DFT results

With transition-state theory on rev-vdW-DF2//r2SCAN+rVV10, we obtain for the reaction C6H4N3* + H* → benzotriazole at a full inhibitor layer of benzotriazole (bound by benzotriazole + OH* → C6H4N3* + H2O; 2.1 per nm²) on amorphous SiO₂ surface with an OH density of 4.1 nm⁻² (slab cell with a surface area of 1.45 nm²) (remark: r2SCAN+rVV10 missed its lab check on layers' densities and losses; one patch of a glass that a learned potential made; the saddle covers only part of the step; the slab has a lower form) a log₁₀ of the net reaction rate per surface site (s⁻¹) at 150 °C, side reactions ignored of -12.1, a log₁₀ of the net reaction rate per surface site (s⁻¹) at 250 °C, side reactions ignored of -6.3, a log₁₀ of the net reaction rate per surface site (s⁻¹) at 350 °C, side reactions ignored of -2.4 and a log₁₀ of the net reaction rate per surface site (s⁻¹) at 450 °C, side reactions ignored of 0.3. Calculations on the reaction N-H* + Si3H8 → N-SiH2(SiH3)* + SiH4 on NH₂/NH-terminated amorphous Si₃N₄ (4.3 NH₂/nm², 4.3 NH/nm²) (in-plane cell area 1.16 nm², pressure of the gas 10 Pa) with transition-state theory on optB88-vdW//r2SCAN+rVV10 (remark: r2SCAN+rVV10 missed its lab check on sticking probabilities; its edge-sharing tetrahedra may be unusually reactive; one patch of a glass that a learned potential made; other bonds change too; the saddle may be that of another motion; the slab has a lower form) yield a log₁₀ of the net reaction rate per surface site (s⁻¹) at 150 °C, side reactions ignored of -6.5, a log₁₀ of the net reaction rate per surface site (s⁻¹) at 250 °C, side reactions ignored of -5.3, a log₁₀ of the net reaction rate per surface site (s⁻¹) at 350 °C, side reactions ignored of -4.5 and a log₁₀ of the net reaction rate per surface site (s⁻¹) at 450 °C, side reactions ignored of -3.9. With transition-state theory on HSE06-D3(BJ)//r2SCAN+rVV10, we obtain for the reaction MoCl5 → MoCl4* + Cl* at a full inhibitor layer of acetic acid (bound by AcOH + OH* → C2H3O2* + H2O; 3.9 per nm²), less one molecule per cell, on amorphous Ta₂O₅ surface with an OH density of 4.7 nm⁻² (in-plane cell area 1.27 nm², pressure of the gas 10 Pa) (remark: not checked against measurements; in the adsorbed product the ligand only bridges to the surface; one patch of a glass that a learned potential made; the product can fall back, so it assumes a further step that takes 1 s; the slab has a lower form; with estimated vibrations) a log₁₀ of the net reaction rate per surface site (s⁻¹) at 250 °C, side reactions ignored of -5.6, a log₁₀ of the net reaction rate per surface site (s⁻¹) at 400 °C, side reactions ignored of -4.4 and a log₁₀ of the net reaction rate per surface site (s⁻¹) at 550 °C, side reactions ignored of -5.5. Calculations on the reaction [C4H9S]* + HfCl4 → Cl* + [C4H9S]HfCl3 at a full inhibitor layer of butanethiol (bound by BuSH + OH* → C4H9S* + H2O; 5.6 per nm²) on Cu₂O(100) with bridging OH at an areal density of 5.6/nm², standing in for copper's native oxide (in-plane cell area 1.43 nm², pressure of the gas 10 Pa) with transition-state theory on r2SCAN+rVV10 (remark: not checked against measurements; from a constrained structure, not a true saddle; the final products' energy is unknown; with estimated vibrations) yield a log₁₀ of the net reaction rate per surface site (s⁻¹) at 150 °C, side reactions ignored of -38.6, a log₁₀ of the net reaction rate per surface site (s⁻¹) at 250 °C, side reactions ignored of -31.2 and a log₁₀ of the net reaction rate per surface site (s⁻¹) at 350 °C, side reactions ignored of -26.2. Calculations on the reaction O-[C6H15Si]* + MoCl5 → O-MoCl4* + [C6H15Si]Cl at a full inhibitor layer of butyl(dimethylamino)dimethylsilane (bound by SiMe2(nBu)(NMe2) + H* → SiC6H15* + C2H7N; 2.7 per nm²) on amorphous Al₂O₃ surface with an OH density of 7.2 nm⁻² (in-plane cell area 1.11 nm², pressure of the gas 10 Pa) with transition-state theory on optB88-vdW//r2SCAN+rVV10 (remark: not checked against measurements; an unconfirmed saddle; one patch of a glass that a learned potential made; the separated products may be too high; the slab has a lower form; with estimated vibrations) yield a log₁₀ of the net reaction rate per surface site (s⁻¹) at 250 °C, side reactions ignored of -13.3, a log₁₀ of the net reaction rate per surface site (s⁻¹) at 400 °C, side reactions ignored of -10.9 and a log₁₀ of the net reaction rate per surface site (s⁻¹) at 550 °C, side reactions ignored of -9.3. With transition-state theory on rev-vdW-DF2//r2SCAN+rVV10, we obtain for the reaction O-H* + HfCpCl3 → O-HfCl3* + CpH (HfCpCl3 = trichloro(cyclopentadienyl)hafnium) on amorphous HfO₂ surface with an OH density of 6.7 nm⁻² (in-plane cell area 1.19 nm², pressure of the gas 10 Pa) (remark: this method missed its lab check on sticking probabilities; one patch of a glass that a learned potential made) a log₁₀ of the net reaction rate per surface site (s⁻¹) at 150 °C, side reactions ignored of 2.9, a log₁₀ of the net reaction rate per surface site (s⁻¹) at 250 °C, side reactions ignored of 4.0, a log₁₀ of the net reaction rate per surface site (s⁻¹) at 350 °C, side reactions ignored of 4.0 and a log₁₀ of the net reaction rate per surface site (s⁻¹) at 450 °C, side reactions ignored of 4.0. Calculations on the reaction MoO2(acac)2 → MoO(acac)2* + O* (MoO2(acac)2 = bis(acetylacetonato)dioxomolybdenum) at a full inhibitor layer of acetylacetone (enol) (bound by Hacac → C5H7O2* + ½ H2; 3.3 per nm²) on bare Mo(110) (1.54 nm² cell, gas at 10 Pa) with transition-state theory on r2SCAN+rVV10 (remark: not checked against measurements; from a constrained structure, not a true saddle; the inhibitors move aside, over an unknown barrier; the product can fall back, so it assumes a further step that takes 1 s; the top may be a constrained point on the way into the layer; with estimated vibrations) yield a log₁₀ of the net reaction rate per surface site (s⁻¹) at 150 °C, side reactions ignored of -9.7, a log₁₀ of the net reaction rate per surface site (s⁻¹) at 250 °C, side reactions ignored of -11.4 and a log₁₀ of the net reaction rate per surface site (s⁻¹) at 350 °C, side reactions ignored of -12.6. Calculations on the reaction HfCpCl3 → C5H4Cl3Hf* + H* (by C-H scission; HfCpCl3 = trichloro(cyclopentadienyl)hafnium) at a full inhibitor layer of bis(dimethylamino)dimethylsilane (bound by SiMe2(NMe2)2 → SiC4H12N* + C2H6N*; 1.3 per nm²) on bare W(110) (1.48 nm² cell, gas at 10 Pa) with transition-state theory on r2SCAN+rVV10 (remark: not checked against measurements; assumes that the H is carried off; the inhibitors move aside, over an unknown barrier; with estimated vibrations) yield a log₁₀ of the net reaction rate per surface site (s⁻¹) at 150 °C, side reactions ignored of -11.9, a log₁₀ of the net reaction rate per surface site (s⁻¹) at 250 °C, side reactions ignored of -10.0 and a log₁₀ of the net reaction rate per surface site (s⁻¹) at 350 °C, side reactions ignored of -8.6. Calculations on the reaction MoCl5 → MoCl4* + Cl* at a full inhibitor layer of 3-hexyne (bound by hexyne → C6H9* + ½ H2; 2.7 per nm²) on bare Cu(111) surface (in-plane cell area 1.48 nm², pressure of the gas 10 Pa) with transition-state theory on r2SCAN+rVV10 (remark: not checked against measurements; from a constrained structure, not a true saddle; the inhibitors move aside, over an unknown barrier; the product can fall back, so it assumes a further step that takes 1 s; with estimated vibrations) yield a log₁₀ of the net reaction rate per surface site (s⁻¹) at 250 °C, side reactions ignored of 1.5, a log₁₀ of the net reaction rate per surface site (s⁻¹) at 400 °C, side reactions ignored of 1.2 and a log₁₀ of the net reaction rate per surface site (s⁻¹) at 550 °C, side reactions ignored of -0.4. With transition-state theory on rev-vdW-DF2//r2SCAN+rVV10, we obtain for the reaction O-H* + MoCl5 → O-MoCl4* + HCl at a full inhibitor layer of trimethoxy(propyl)silane (bound by Si(nPr)(OMe)3 + H* → SiC5H13O2* + CH4O; 1.8 per nm²), less one molecule per cell, on O-terminated TiN(111) with 1 ML O on the sites of the next N layer and H on 1/3 of the O atoms (in-plane cell area 1.62 nm², pressure of the gas 10 Pa) (remark: not checked against measurements; each molecule is taken to wait as the bound ion; the adsorbed precursor is ionized, so this holds only at about one per cell; with estimated vibrations) a log₁₀ of the net reaction rate per surface site (s⁻¹) at 250 °C, side reactions ignored of 3.0, a log₁₀ of the net reaction rate per surface site (s⁻¹) at 400 °C, side reactions ignored of 4.1 and a log₁₀ of the net reaction rate per surface site (s⁻¹) at 550 °C, side reactions ignored of 4.0. Calculations on the reaction BuSH → SBu* + H* (by S-H scission, on the surface's metal atoms; BuSH = butanethiol) on Ru(0001), with a quarter layer of O in hcp hollows (2×2) (1.01 nm² cell, gas at 10 Pa) with transition-state theory on optB88-vdW//r2SCAN+rVV10 (remark: r2SCAN+rVV10 missed its lab check on sticking probabilities; with estimated vibrations) yield a log₁₀ of the net reaction rate per surface site (s⁻¹) at 150 °C, side reactions ignored of 4.4, a log₁₀ of the net reaction rate per surface site (s⁻¹) at 250 °C, side reactions ignored of 4.4, a log₁₀ of the net reaction rate per surface site (s⁻¹) at 350 °C, side reactions ignored of 4.3 and a log₁₀ of the net reaction rate per surface site (s⁻¹) at 450 °C, side reactions ignored of 4.3. Calculations on the reaction O-[C4H12NSi]* + Ru(EtCp)2 → O-Ru(EtCp)* + [C4H12NSi]EtCp* (Ru(EtCp)2 = bis(ethylcyclopentadienyl)ruthenium) at a full inhibitor layer of bis(dimethylamino)dimethylsilane (bound by SiMe2(NMe2)2 + H* → SiC4H12N* + C2H7N; 2.3 per nm²), less one molecule per cell, on hydroxylated m-ZrO₂(1̄11), bridging OH coverage 4.5 nm⁻² (in-plane cell area 1.33 nm², pressure of the gas 10 Pa) with transition-state theory on HSE06-D3(BJ)//r2SCAN+rVV10 (remark: not checked against measurements; from a constrained structure, not a true saddle; the final products' energy is unknown; with estimated vibrations) yield a log₁₀ of the net reaction rate per surface site (s⁻¹) at 150 °C, side reactions ignored of -73.6, a log₁₀ of the net reaction rate per surface site (s⁻¹) at 250 °C, side reactions ignored of -59.2 and a log₁₀ of the net reaction rate per surface site (s⁻¹) at 350 °C, side reactions ignored of -50.0. With transition-state theory on optB88-vdW//r2SCAN+rVV10, we obtain for the reaction O-H* + MoO2Cl2 → O-MoO2Cl* + HCl at a full inhibitor layer of (dimethylamino)trimethylsilane (bound by SiMe3(NMe2) + H* → SiC3H9* + C2H7N; 2.5 per nm²), less one molecule per cell, on amorphous Si₂N₂O with surface coverages of 1.7 nm⁻² for NH₂, 3.4 nm⁻² for OH and 3.4 nm⁻² for NH (in-plane cell area 1.18 nm², pressure of the gas 10 Pa) (remark: not checked against measurements; its edge-sharing tetrahedra may be unusually reactive; one patch of a glass that a learned potential made; the slab has a lower form; with estimated vibrations) a log₁₀ of the net reaction rate per surface site (s⁻¹) at 250 °C, side reactions ignored of 4.1, a log₁₀ of the net reaction rate per surface site (s⁻¹) at 400 °C, side reactions ignored of 3.2 and a log₁₀ of the net reaction rate per surface site (s⁻¹) at 550 °C, side reactions ignored of 2.4. With transition-state theory on optB88-vdW//r2SCAN+rVV10, we obtain for the reaction SnCl4 → SnCl3* + Cl* on Si(100)-(2×1) with two H per dimer, one on each dimer atom (in-plane cell area 1.18 nm², pressure of the gas 10 Pa) (remark: r2SCAN+rVV10 missed its lab check on sticking probabilities; with estimated vibrations) a log₁₀ of the net reaction rate per surface site (s⁻¹) at 150 °C, side reactions ignored of -13.5, a log₁₀ of the net reaction rate per surface site (s⁻¹) at 250 °C, side reactions ignored of -10.9, a log₁₀ of the net reaction rate per surface site (s⁻¹) at 350 °C, side reactions ignored of -9.1 and a log₁₀ of the net reaction rate per surface site (s⁻¹) at 450 °C, side reactions ignored of -7.8. Calculations on the reaction Ru(cymene)(chd) → C16H21Ru* + H* (by C-H scission; Ru(cymene)(chd) = (1,3-cyclohexadiene)(p-cymene)ruthenium) on amorphous WO₃ surface bearing 4.1 OH groups per square nanometer, a model of the native oxide on W metal (in-plane cell area 1.46 nm², pressure of the gas 10 Pa) with transition-state theory on optB88-vdW//r2SCAN+rVV10 (remark: r2SCAN+rVV10 missed its lab check on sticking probabilities; a lower path may exist; an electron probably moves on adsorption; one patch of a glass that a learned potential made; the adsorbed molecule is an ion; the product can fall back, so it assumes a further step that takes 1 s; with estimated vibrations) yield a log₁₀ of the net reaction rate per surface site (s⁻¹) at 150 °C, side reactions ignored of -16.3, a log₁₀ of the net reaction rate per surface site (s⁻¹) at 250 °C, side reactions ignored of -15.0, a log₁₀ of the net reaction rate per surface site (s⁻¹) at 350 °C, side reactions ignored of -15.2 and a log₁₀ of the net reaction rate per surface site (s⁻¹) at 450 °C, side reactions ignored of -15.2. With transition-state theory on optB88-vdW//r2SCAN+rVV10, we obtain for the reaction N-H* + Mo(C6H6)2 → N-Mo(C6H6)(C6H6·H)* on AlN(0001) with θ(NH₂) = 0.75 and θ(NH₃) = 0.25 per top-layer Al atom (in-plane cell area 1.00 nm², pressure of the gas 10 Pa) (remark: r2SCAN+rVV10 missed its lab check on sticking probabilities; a lower path may exist; a structure isn't fully relaxed; an upper limit; other bonds change too; the polar slab has an unscreened field; the product can fall back, so it assumes a further step that takes 1 s; with estimated vibrations) a log₁₀ of the net reaction rate per surface site (s⁻¹) at 150 °C, side reactions ignored of -32.8, a log₁₀ of the net reaction rate per surface site (s⁻¹) at 250 °C, side reactions ignored of -26.9, a log₁₀ of the net reaction rate per surface site (s⁻¹) at 350 °C, side reactions ignored of -24.5 and a log₁₀ of the net reaction rate per surface site (s⁻¹) at 450 °C, side reactions ignored of -22.9.